Computed values

Compound	Symmetry	Functional	Result
C₁₄H₁₆MnN₂O₆	No. 14	r2SCAN+rVV10	hole mass (at 9° from the normal to the bc plane) 33 m_e
Y5Al3	I4/mcm	DFT (r2SCAN)	reflectance (450 nm) 48 %; reflectance (550 nm) 51 %; reflectance (633 nm) 54 %; reflectance (650 nm) 54 %
K₆O₃F	No. 11	DFT (r2SCAN)	magnetisation 0.054 T; spin polarisation at Fermi level -100 %
In₈Bi	No. 139	DFT (r2SCAN)	field gradient Vzz (Bi) 11.9 ×10²¹ V/m²; field gradient's asymmetry (Bi) 0.00; quadrupole coupling size (Bi) 121 MHz; highest NQR line (Bi) 20.2 MHz
Zr₃Bi₂Te	No. 63	DFT (r2SCAN)	electrons per atom (filled shells, Te 5s) 1.6; band centre from the Fermi level (filled shells, Te 5s) -12.84 eV; electrons per atom (filled shells, Te 5p) 4.3; band centre from the Fermi level (filled shells, Te 5p) -4.65 eV
CsAgMnCl₄	No. 11	r2SCAN+U+rVV10 shifted to the HSE06 gap	onset of direct absorption at 1 per μm 4.89 eV; computed onset above band gap 0.45 eV; onset of direct absorption at 10 per μm 5.68 eV; direct absorption at 589 nm 0.00 per μm; efficiency of an ideal solar cell 0.5 μm thick by direct absorption 0.0 %
Pd₆CuZn₂	No. 136	DFT (r2SCAN)	nearest neighbours (Pd–Cu) 2.53 Å; nearest neighbours (Pd–Zn) 2.61 Å
ZnBeSe2	Pmn21	DFT (r2SCAN)	mean electron mass 0.22 m_e